formula & symmetry & system & method & net μ$_{spin}$ per cell [μ_B] & maximum atom-resolved spin moment [μ_B] \\
\hline
ordered W$_{0.75}$Mo$_{0.25}$O$_{3}$ & P4, tetragonal & neutral interstitial H atom, supercell size: 32 atoms & GGA-PBE & 1 & 0.713 \\